1. monoclinic HfO2 [P21/c], In on Hf's site next to N on O's site, charge +3, spin 1/2, on the O site with 3 Hf at a mean 2.08 Å, about C1 symmetry, nucleus: Hf with 6 O at 2.06 to 2.16 Å and 1 N at 2.43 Å, 2.43 Å from the atom with the most spin: DD-PBE0 on HSE06 geometries N↑ − N↓ in the atom's Voronoi cell -0.004 electrons